crystal; space group; case; method; remark; result
tetragonal Co5MoSi4; P4/mmm, no. 123; -; r²SCAN; doubtful; lowest zone-center optical phonon frequency (negative if imaginary) 75.90 1/cm
CrFe4Rh; F-43m; -; SevenNet-0 (machine-learned potential); -; lowest zone-center optical phonon frequency (negative if imaginary) 76.02 1/cm
rhombohedral COS; R3m, no. 160; -; r²SCAN+D3(BJ); -; lowest zone-center optical phonon frequency (negative if imaginary) 103.4 1/cm
UNi5; F-43m; +3% biaxial strain in the (111) plane; PBEsol; -; lowest zone-center optical phonon frequency (negative if imaginary) 77.59 1/cm
SnZnTe2; P3m1; -; rev-vdW-DF2; -; lowest zone-center optical phonon frequency (negative if imaginary) 20.96 1/cm
Cs2UO4; I4/mmm; +2.25% biaxial strain in the (001) plane, other dimensions held; r²SCAN+D3(BJ); -; "lowest zone-center optical phonon frequency (negative if imaginary) 64.85 1/cm; ⟨ε∞⟩ 3.756; static refractive index n(0) averaged over directions 1.938; linear birefringence (e-ray index minus o-ray index) -0.227"
tetragonal SnCuAg2; P4/mmm, no. 123; -; PET-OMat-S (machine-learned potential); -; lowest zone-center optical phonon frequency (negative if imaginary) 55.79 1/cm
monoclinic C2H7ClN4O5; P21/c, no. 14; pressurized to 4 GPa; r²SCAN+D3(BJ); -; lowest zone-center optical phonon frequency (negative if imaginary) 67.79 1/cm